Computed values

## tetragonal LaRuNiGa2 (P4/nmm, No. 129)
LDA results
remark: doubtful: it includes the strain energy of another functional's geometry
formation energy: -0.5 eV/atom

## monoclinic Hf2ZrS2Se4 (C2/m, No. 12), atomically thin sheet, 1 layer
r²SCAN+D3(BJ) results
formation energy: -1.6 eV/atom

## monoclinic arsenic triselenide (C2/m, No. 12)
PBEsol+D3 results
remark: doubtful: it includes the strain energy of another functional's geometry
formation energy: -0.1 eV/atom
measured: As2Se3 (phase not stated): formation enthalpy = -103 kJ/mol (single crystal, 298.15 K, uncertainty 21 kJ/mol, direct synthesis calorimetry)

## monoclinic CaMgY2O8 (Cm, No. 8)
r²SCAN results
formation energy: -2.5 eV/atom

## rhombohedral Hf3Zr2V3N8 (R3m, No. 160)
PBEsol results
formation energy: -1.6 eV/atom

## OsBiSe (P21/c)
PET-OMat-S (machine-learned potential) results
formation energy: 0.0 eV/atom

## rhombohedral Sr3Li2AuSn3 (R32, No. 155)
r²SCAN results
formation energy: -0.7 eV/atom

## monoclinic PbMgAsO4Cl (C2/c, No. 15)
HSE06 results
formation energy: -1.6 eV/atom